First-principles data

formula, space group, case, method, work function φ [eV]
monoclinic Nb24As17S10, Cm, (001) slab, r2SCAN meta-GGA, 5.99
cubic NiGa2, Fm-3m, "(111) slab, no spin", r2SCAN meta-GGA, 4.33
cubic LiPtZn2, F-43m, (110) slab, r2SCAN+rVV10, 4.18
hexagonal Mn3Co2As5, P63/mmc, (10-12) slab, r2SCAN meta-GGA, 4.88
AcO, P-3m1, (0001) surface, r2SCAN+rVV10, 3.30
orthorhombic ZrMnGe, Pnma, (101) slab, r2SCAN meta-GGA, 3.59
orthorhombic CoNiB2, Amm2, (110) slab, r2SCAN meta-GGA, 5.31
SrIr2, Fd-3m, (100) surface, r2SCAN meta-GGA, 3.27